DFT results

[DFT (r2SCAN)] a-InGaZnO4 obtained at a quenching rate of 270 K ps⁻¹, Zn atom (bonded to 5 O; to 4 O without the defect; 3.49 Å from the defect) at an O vacancy holding one H (charge -1; as H on metal; the missing O was bonded to 1 In and 2 Ga; nearest metals Ga at 1.7 Å, Ga at 1.8 Å, In at 2.5 Å, Ga at 3.4 Å and Zn at 3.4 Å) (remark: such values missed their lab check; a learned potential made the glass; metals trap two of the electrons, and in HSE06 such forms are almost never as stable as charge +1; includes a lasting rearrangement of the glass): electric quadrupole interaction constant C_Q(⁶⁷Zn) = 19.8 MHz, EFG asymmetry parameter η = 0.25
[LAK on r2SCAN geometries] amorphous phase of In-Ga-Zn-O with 3:1:1 cation stoichiometry, Zn atom (bonded to 5 O; 3.51 Å from the defect) at interstitial H (charge -1; as H on metal; nearest metals In at 1.8 Å, Zn at 1.9 Å, Ga at 2.7 Å, In at 2.9 Å and In at 3.3 Å) (remark: such values missed their lab check; a learned potential made the glass; usually not the lowest form at this charge): electric quadrupole interaction constant C_Q(⁶⁷Zn) = 20.0 MHz
[LAK on r2SCAN geometries] amorphous phase of In-Ga-Zn-O with 1:1:2 cation stoichiometry, Zn atom (bonded to 4 O; 2.93 Å from the defect) at an O vacancy (charge +2; the missing O was bonded to 1 In, 1 Ga and 2 Zn; nearest metals Zn at 2.4 Å, In at 2.5 Å, Zn at 2.7 Å, Zn at 2.9 Å and Ga at 3.0 Å) (remark: such values missed their lab check; a learned potential made the glass; includes a lasting rearrangement of the glass): electric quadrupole interaction constant C_Q(⁶⁷Zn) = 21.0 MHz
[r2SCAN with semicore states] amorphous Ga-Zn oxide (Ga:Zn = 1:5), Zn atom (bonded to 4 O at 1.87 to 2.04 Å), defect-free, quenched sample 2 (remark: such values missed their lab check; a learned potential made the glass): electric quadrupole interaction constant C_Q(⁶⁷Zn) = -19.7 MHz